According to HSE, hexagonal NpRb$_{2}$Si$_{3}$O$_{9}$ [P6$_{3}$/m, no. 176] has a theoretical least direct gap of 4.00 eV.

At the r²SCAN level, rhombohedral K$_{2}$MgSe$_{2}$O$_{6}$ [R-3m, no. 166] shows an energy of formation of -1.72 eV per atom.

At the r²SCAN level, Mg2GaGe [Amm2] shows a mean interband ε2 from 800 to 2500 nm of 8.4.

At the r2SCAN+rVV10 shifted to the HSE06 gap level, monoclinic MgCaTl$_{2}$Cl$_{6}$ [C2/m, no. 12] shows a refractive index at long wavelengths of 1.87, an electronic permittivity of 3.51, a refractive index at 589 nm of 1.91, a birefringence at long wavelengths of 0.018, a birefringence at 589 nm of 0.020 and a Abbe number of 30.